First-principles data

| Crystal | Symmetry | Case | Theory | Result |
|---|---|---|---|---|
| Bi4GeSe7 | P-3m1 | - | rev-vdW-DF2 | heat of formation -0.36 eV atom⁻¹ |
| Cs<sub>4</sub>AgCl<sub>3</sub> | Pm-3m | temperature: 600, bands: hse06, doping: 21 | Boltzmann transport with scattering in proportion to the density of states (r2SCAN's bands fitted to HSE06's, with spin-orbit coupling) | Seebeck coefficient α with DOS-proportional scattering at an n-type doping level of 10²¹ cm⁻³ and 600 K -119 μV K⁻¹ |
| magnesium silver antimonide | F-43m | - | Meep, on r2SCAN with the gap of HSE06 | WGP extinction ratio at 365 nm 49.9 dB; wire-grid transmittance T at λ = 365 nm 58 % |
| PdGe<sub>2</sub>O<sub>6</sub> | P-31m | temperature: 300 | Boltzmann equation in PET-MAD, on a structure that the potential relaxed and DFT didn't | average lattice thermal conductivity at room temperature from the Boltzmann transport equation with a machine-learned potential 34.45 W m-1 K-1; lattice thermal conductivity along the most conductive direction at room temperature from the Boltzmann transport equation with a machine-learned potential 35.14 W m-1 K-1; lattice contribution to the thermal conductivity at room temperature, minimized over direction (Boltzmann equation, ML interatomic potential) 34.11 W m-1 K-1; ratio of κ<sub>L</sub> along the most conductive direction to that along the least conductive at room temperature (Boltzmann transport, ML interatomic potential) 1.03; average isotopically pure lattice thermal conductivity at room temperature (BTE, machine-learning potential) 36.26 W m-1 K-1; mean relative phonon linewidth at room temperature (BTE, machine-learning potential) 0.81 % |